Task: estimate the GGA-PBEsol result for N at the asymmetric 82° grain boundary (-1 3 -2)/(-1 0 1) in C54 TiSi2 (lowest arrangement found, 4.97 solute atoms per nm², with a the shortest axis and c the longest) (remark: not checked against measurements; the solute changed the boundary's structure; a lower structure may exist).
Answer: ⟨E_seg⟩ per solute atom (from its most stable bulk TiSi2 site, negative if bound) -1.33 eV